Simulation summary

| crystal | case | method | remark | shortest distance from the molecule's O to the surface's Al [Å] | shortest distance from the molecule's Ru to the surface's O [Å] | maximum Ru-O bond elongation upon adsorption [%] | Bader net charge of the adsorbate [e] |
|---|---|---|---|---|---|---|---|
| pristine amorphous Al<sub>2</sub>O<sub>3</sub> | RuO4 adsorbed, 1.11 nm² periodic slab model | r²SCAN+rVV10 | one patch of a glass that a learned potential made | 1.81 | 2.03 | 9 | -0.44 |